{"formula": "P4/mmm TiAl(101) on Pm-3n V3Ge(100)", "xc": "r2SCAN+rVV10", "work of separation [J/m²]": 3.90, "shortest distance across [Å]": 2.60, "contact potential [eV]": 0.212}
{"formula": "polar orthorhombic hafnia-type HfO₂(100) covered by Ta(110)", "xc": "r2SCAN+rVV10", "spacing [Å]": 1.39}
{"formula": "monolayer Sb₂Te₃/Mg(0001)", "xc": "r2SCAN+rVV10", "unrelaxed work of separation [J/m²]": 0.767, "spacing [Å]": 2.53, "work function of the contact [eV]": 3.83, "change of vacuum level on adding the sheet [eV]": 0.359}
{"formula": "ZnO(10-10) (P6₃mc)/BiGaO₃(010) (Pcca) interface, fit 3", "xc": "r2SCAN+rVV10", "work of separation [J/m²]": 0.658, "shortest distance across [Å]": 2.00, "interface dipole [eV]": 1.24}
{"formula": "SrO(100) (Fm-3m)/RbHoS₂(10-14) (R-3m) heterojunction", "xc": "r2SCAN+rVV10 with HSE06 band edges", "remark": "4f levels left out", "valence offset (film less substrate) [eV]": -0.801, "conduction offset (film less substrate) [eV]": 0.818}
{"formula": "AlScYLaO₆", "sg": "P4₂/n", "xc": "r2SCAN meta-GGA", "strain at the best match to Si(001) that keeps its symmetry [%]": 0.9, "smallest cell that fits Si(001) within 2% [Å²]": 59, "strain at the best simple match to Si(001) that keeps its symmetry [%]": 0.9, "strain at the best simple match to Si(001) [%]": 0.9}
{"formula": "LiPd(10-11) (P-6m2)/Rb₂PtC₂(10-10) (P-3m1) interface", "xc": "r2SCAN+rVV10", "shortest distance across [Å]": 2.06, "interface dipole [eV]": 2.98}
{"formula": "KMgF₃(100) (Pm-3m)/Ba₃P₂O₈(0001) (R-3m) interface", "xc": "r2SCAN+rVV10", "work of separation [J/m²]": 0.492, "shortest distance across [Å]": 2.04, "interface dipole [eV]": 2.02}
{"formula": "CoAl(100) (Pm-3m)/PdS₂(001) (Pbca)", "xc": "r2SCAN+rVV10 with HSE06 band edges", "remark": "this method failed a lab check: a barrier's change between two metals on one substrate", "electron barrier [eV]": 0.286, "hole barrier [eV]": 0.620}
{"formula": "SiO₂(001) (P4₁2₁2)/ZrO₂(100) (Pca2₁) heterojunction", "xc": "r2SCAN+rVV10 with HSE06 band edges", "valence offset (film less substrate) [eV]": -0.959, "conduction offset (film less substrate) [eV]": 1.10}
{"formula": "Pt(111) (Fm-3m)/In₆WO₁₂(0001) (R-3)", "xc": "r2SCAN+rVV10 with HSE06 band edges", "remark": "this method failed a lab check: a barrier's change between two metals on one substrate", "electron barrier [eV]": 1.01, "hole barrier [eV]": 2.71}
{"formula": "CaF₂(110) (Fm-3m)/Y₂SiO₅(20-1) (C2/c) heterojunction", "xc": "r2SCAN+rVV10 with HSE06 band edges", "valence offset (film less substrate) [eV]": -2.88, "conduction offset (film less substrate) [eV]": 0.0516}
{"formula": "BaAg₅(10-10) (P6/mmm)/NaCl(100) (Fm-3m) interface", "xc": "r2SCAN+rVV10", "remark": "this method failed a lab check: work of separation", "work of separation [J/m²]": 0.375}
{"formula": "Ca2Bi2O7", "sg": "P3121", "xc": "r2SCAN meta-GGA", "smallest cell that fits cubic LaAlO3(001) within 2% [Å²]": 143, "strain at the best simple match to cubic LaAlO3(001) [%]": 15}
{"formula": "LiO(0001) (P6₃/mmc)/V₂Se₉(110) (C2/c) heterojunction", "xc": "r2SCAN+rVV10 with HSE06 band edges", "valence offset (film less substrate) [eV]": -0.582, "conduction offset (film less substrate) [eV]": 2.25}
{"formula": "Os₂ReVTi₈B₁₂", "sg": "P2/m", "xc": "DFT (PBEsol)", "shear modulus [GPa]": 227, "Young's modulus [GPa]": 533}